{"formula": "the reaction Hf(CH3O)(MeCp)2N* + H* → Hf(MeCp)2N* + CH3OH* on Hf/N-terminated HfN(100)", "xc": "rev-vdW-DF2", "remark": "this method puts whole depositions too far uphill; an adsorbate's ring lies on the surface, and has nearly left its metal", "reaction energy at infinite separation of the adsorbed species [eV]": 1.50}
{"formula": "OH-terminated amorphous SiO2 (4.1 OH nm⁻²)", "case": "reaction O-H* + O-Nb(OEt)4* → (O)2Nb(OEt)3* + EtOH (later ligand exchange; following O-H* + Nb(OEt)5 → O-Nb(OEt)4* + EtOH; the grafted Nb is bonded to one O and one OH of the surface), simulation cell of area 1.45 nm²", "xc": "RPBE//r2SCAN+rVV10", "remark": "not checked against measurements; one patch of a glass that a learned potential made", "energy of reaction including desorption of the gaseous product [eV]": -0.06, "reaction energy to the separated products, at the best site found [eV]": 0.15, "energy of reaction to the adsorbed products, without desorption [eV]": -0.42, "desorption energy of the gaseous byproduct [eV]": 0.36}
{"formula": "*AlH(CH3) → *AlH + *CH3 on the Al-terminated (100) facet of NiAl", "xc": "optB88-vdW//rev-vdW-DF2", "remark": "this method puts whole depositions too far uphill", "reaction energy at infinite separation of the adsorbed species [eV]": -0.27}
{"formula": "monoclinic HfO2(001) hydroxylated to 7.6 bridging OH/nm²", "case": "reaction O-H* + SiH3(NiPr2) → O-SiH3* + HNiPr2 (first ligand exchange), simulation cell of area 1.06 nm²", "xc": "HSE06-D3(BJ)//r2SCAN+rVV10", "remark": "not checked against measurements; other bonds change too", "reaction energy after byproduct desorption, relative to the separated reactants [eV]": -0.92, "reaction energy from isolated reactants to adsorbed products (before desorption) [eV]": -1.78, "desorption energy of the gaseous byproduct [eV]": 0.86}
{"formula": "CH3CH(ads) → CH3C(ads) + H(ads) on Al/Cu-terminated η2-CuAl(001) in the b < c < a axis setting", "xc": "rev-vdW-DF2", "remark": "not checked against measurements", "reaction energy at infinite separation of the adsorbed species [eV]": 0.58}
{"formula": "decomposition of adsorbed SiH2Br to adsorbed SiHBr and adsorbed H on silicon-terminated HfSi(210) (indexed with b < c < a)", "xc": "rev-vdW-DF2", "remark": "not checked against measurements", "reaction energy at infinite separation of the adsorbed species [eV]": 0.05}
{"formula": "the reaction Al(CH3CH(CH2)CH3)3Cl* + ZrCl3* → Al(CH3CH(CH2)CH3)2Cl* + Zr(CH3CH(CH2)CH3)Cl3* on Al-terminated D023-ZrAl3(110)", "xc": "optB88-vdW//rev-vdW-DF2", "remark": "this method puts whole depositions too far uphill", "reaction energy at infinite separation of the adsorbed species [eV]": -0.76}
{"formula": "(111) surface of germanium with one H atop every top-layer Ge atom", "case": "etch step (*Ge)SiH3 + H(g) → *Ge• + SiH4(g) (H• breaking the last Si-Ge back bond, from the Si side), cell area 1.25 nm²", "xc": "RPBE//r2SCAN+rVV10", "remark": "not checked against measurements", "reaction energy ΔE = E(separated products) − E(separated reactants) [eV]": -1.53, "reaction energy from the separated reactants to the adsorbed products, before desorption [eV]": -1.45, "desorption energy of the product molecule [eV]": -0.08}
{"formula": "*CH2CHCH → *C2H2 + *CH2 on the Al-terminated (10-11) facet of Ni2Al3", "xc": "RPBE//rev-vdW-DF2", "remark": "not checked against measurements", "reaction energy at infinite separation of the adsorbed species [eV]": -0.25}
{"formula": "splitting of surface-bound CH3CHCH2 into surface-bound CH2CHCH2 and H on the Al/Rh-terminated (110) face of RhAl already carrying 5.9 Al(CH3) adsorbates per square nanometer", "case": "A = 1.01 nm²", "xc": "rev-vdW-DF2", "remark": "not checked against measurements; the surface itself rearranges; an adsorbed state may be short-lived", "reaction energy at infinite separation of the adsorbed species [eV]": 1.22}
{"formula": "CH2CH(CH2)O* → CH2CHCH2* + O* on Rh(100)", "xc": "RPBE//rev-vdW-DF2", "remark": "not checked against measurements", "reaction energy at infinite separation of the adsorbed species [eV]": -0.59}
{"formula": "surface reaction BH3(ads) → BH2(ads) + H(ads) on Cp-covered Mo(110) (2.3 Cp nm⁻²)", "case": "A = 1.75 nm²", "xc": "r2SCAN+rVV10//rev-vdW-DF2", "remark": "not checked against measurements", "reaction energy at infinite separation of the adsorbed species [eV]": -0.22}
{"formula": "(110)-oriented MgF2 surface", "case": "ligand transfer F* + BCl3 → Cl* + BFCl2, which hands Cl to a top Mg atom (originally bonded to 5 F), cell area 1.58 nm²", "xc": "ωB97M-V//r2SCAN+rVV10", "remark": "not checked against measurements; the ligand ends on another atom", "E(separated products) − E(most strongly bound state found) [eV]": 0.95}
{"formula": "OSG (SiCOH) with a Si-CH2-Si to Si-O-Si ratio of 1:3 (Si32C16O48H32 cell)", "case": "reaction Si-C + HBr → Si-Br + H-C of one molecule with one Si-C bond, typical-bond average, N = 3", "xc": "rev-vdW-DF2 on r2SCAN+rVV10 geometries", "remark": "the same calculation in r2SCAN+rVV10 missed its lab check on reaction energies; the glass is a bond-switching model", "reaction energy ΔE referenced to the isolated molecule and the bare glass, negative if favorable [eV]": 0.38}
{"formula": "amorphous Y2Si2O7", "case": "reaction Y-O + NH3 → Y-NH2 + H-O of one molecule with one Y-O bond, lowest found in a search over such bonds", "xc": "PBE0-D3(BJ) on r2SCAN+rVV10 geometries", "remark": "the same calculation in r2SCAN+rVV10 missed its lab check on reaction energies; a learned potential made the glass; the search is unsure in glasses with a metal; the attacked bond doesn't fully break", "reaction energy ΔE referenced to the isolated molecule and the bare glass, negative if favorable [eV]": -0.70}
{"formula": "(0001)-oriented beta-Si3N4 with surface concentrations of 6.0 NH2/nm2 and 6.0 NH/nm2", "case": "reaction N-H* + N-ZnEt* → (N)2Zn* + C2H6 (later ligand exchange; following N-H* + ZnEt2 → N-ZnEt* + C2H6; the grafted Zn is bonded to one N and one NH2 of the surface), simulation cell of area 1.50 nm²", "xc": "r2SCAN+rVV10", "remark": "not checked against measurements; may be largely strain", "energy of reaction including desorption of the gaseous product [eV]": 0.78, "energy of reaction to the adsorbed products, without desorption [eV]": 0.56, "desorption energy of the gaseous byproduct [eV]": 0.22}
{"formula": "clean In0.5Ga0.5As(110)", "case": "etch step *InCl + HCl(g) → *InCl-Cl + H (on 1 As) (HCl splitting its H-Cl bond; once the site has reacted with 1 HCl), in-plane cell area of 1.46 nm²", "xc": "HSE06-D3(BJ)//r2SCAN+rVV10", "remark": "not checked against measurements; other bonds change too; the alloy is an ordered stand-in; the product isn't quite the equation's", "product energy relative to the separated reactants [eV]": -1.08}
{"formula": "step Si3H8* + Cl* -> SiH3SiH2SiH2* + HCl* on Si-terminated tetragonal WSi2(112) at 8.0 Cl per nm² precoverage", "case": "A = 1.24 nm²", "xc": "optB88-vdW//rev-vdW-DF2", "remark": "not checked against measurements; the surface itself rearranges; the layer rearranges into a lower form than its reference; the layer has a lower arrangement that the search missed; may include a further rebuilding of the surface", "reaction energy at infinite separation of the adsorbed species [eV]": 1.02}
{"formula": "AlF3/α-AlF3(01-12) with one AlF3 unit added", "case": "ligand transfer F* + TiCl4 → Cl* + TiFCl3, which hands Cl to the added Al atom (originally bonded to 5 F; already with 2 Cl in place of as many F), cell area 1.92 nm²", "xc": "HSE06-D3(BJ)//r2SCAN+rVV10", "remark": "not checked against measurements; a state may be metastable", "overall reaction energy for the lowest-energy surface structure found, separated reactants to separated products [eV]": 0.18}
{"formula": "the reaction Ni(dmap)2* → Ni(CH3N(CH3)CHCH(CH3)O)(dmap)* + H* on Ni/Si-terminated NiSi(111)", "case": "dmap: 1-dimethylamino-2-propoxide", "xc": "r2SCAN+rVV10//rev-vdW-DF2", "remark": "this method puts whole depositions too far uphill", "reaction energy at infinite separation of the adsorbed species [eV]": 0.35}
{"formula": "vitreous As2Se3", "case": "reaction Se-Se + H2 → Se-H + H-Se of one molecule with one Se-Se bond, typical-bond average, N = 3", "xc": "PBE0-D3(BJ) on r2SCAN+rVV10 geometries", "remark": "the same calculation in r2SCAN+rVV10 missed its lab check on reaction energies; a learned potential made the glass; many such bonds gave no path", "reaction energy ΔE referenced to the isolated molecule and the bare glass, negative if favorable [eV]": -0.05}
{"formula": "CH3CH2C(O)CHCCCH* + O* → CH2CH2C(O)CHCCCH* + OH* on Ir(100)", "xc": "r2SCAN+rVV10//rev-vdW-DF2", "remark": "not checked against measurements", "reaction energy at infinite separation of the adsorbed species [eV]": -0.56}
{"formula": "PH2* → PH* + H* on Cu(111)", "xc": "RPBE//rev-vdW-DF2", "remark": "not checked against measurements", "reaction energy at infinite separation of the adsorbed species [eV]": 0.02}
{"formula": "SiHCH3* → CH3* + SiH* on Co/Si-terminated CoSi2(110)", "xc": "RPBE//rev-vdW-DF2", "remark": "not checked against measurements", "reaction energy at infinite separation of the adsorbed species [eV]": 0.02}
{"formula": "reaction HCl* → Cl* + H* on Al/Cu-terminated θ-CuAl2(101)", "xc": "optB88-vdW//rev-vdW-DF2", "remark": "not checked against measurements", "reaction energy at infinite separation of the adsorbed species [eV]": -1.56}
{"formula": "(0001) surface of fluorinated α-Al2O3, 10.2 F atoms/nm²", "case": "ligand transfer F* + BCl3 → Cl* + BFCl2, which hands Cl to a top Al atom (originally bonded to 2 O and 2 F; already with 2 Cl in place of as many F), cell area 1.37 nm²", "xc": "ωB97M-V//r2SCAN+rVV10", "remark": "not checked against measurements; the ligand ends on another atom; the starting surface has a lower form", "reaction energy ΔE = E(separated products) − E(separated reactants) [eV]": -0.45}
{"formula": "vitreous Y2O3", "case": "reaction Y-O + NH3 → Y-NH2 + H-O of one molecule with one Y-O bond, single reaction site picked for a low TS: breaking bond 2.19 Å, first shell of attacked Y 6 O, first shell of leaving O 3 Y, angles to the bond at leaving atom 113° and 124°", "xc": "rev-vdW-DF2 on r2SCAN+rVV10 geometries", "remark": "the same calculation in r2SCAN+rVV10 missed its lab check on reaction energies; a learned potential made the glass; other bonds change too; the search is unsure in glasses with a metal; the attacked bond doesn't fully break; includes a lasting rearrangement of the glass", "reaction energy ΔE referenced to the isolated molecule and the bare glass, negative if favorable [eV]": -0.21}
{"formula": "bare a-InGaZnO4", "case": "reaction SiH(NMe2)3 → SiH(NMe2)2* + NMe2* (dissociative adsorption), simulation cell of area 1.16 nm²", "xc": "RPBE//r2SCAN+rVV10", "remark": "not checked against measurements; one patch of a glass that a learned potential made", "reaction energy ΔE (separated reactants → product) [eV]": 0.29, "ΔEr (separated reactants → product) at the best site found [eV]": -1.32}
{"formula": "SiIOCH(CH3)2* → CH3CH(CH3)O* + SiI* on Si/Ti-terminated Ti5Si3(0001)", "xc": "RPBE//rev-vdW-DF2", "remark": "not checked against measurements; the program warned about an electronic state", "reaction energy at infinite separation of the adsorbed species [eV]": -0.45}
{"formula": "otherwise hydrogen-covered silicon (001)-(2×1) surface", "case": "reaction I* + H* → HI(g) (recombinative desorption) at the two atoms of one dimer (Si-I and Ge-H), surface supercell of 2.36 nm²", "xc": "ωB97M-V//r2SCAN+rVV10", "remark": "not checked against measurements", "energy change of reaction, final state = separated products [eV]": 2.91, "pre-desorption reaction energy (to adsorbed products) [eV]": 2.38, "desorption energy E_des (gaseous product) [eV]": 0.53}
{"formula": "the reaction Ru(chd)(CO)3* → Ru(cyclo[CH2CHCHCHCHCH])(CO)3* + H* on Al/Ru-terminated RuAl(110)", "case": "chd: 1,3-cyclohexadiene", "xc": "RPBE//rev-vdW-DF2", "remark": "this method puts whole depositions too far uphill; a ligand is bound by another atom than usual", "reaction energy at infinite separation of the adsorbed species [eV]": 0.16}
{"formula": "elementary step CH3CH2I* → C2H5* + I* on I-covered Ru(0001) with 4.9 preadsorbed I atoms per nm²", "case": "A = 1.02 nm²", "xc": "r2SCAN+rVV10//rev-vdW-DF2", "remark": "not checked against measurements", "reaction energy at infinite separation of the adsorbed species [eV]": -0.65}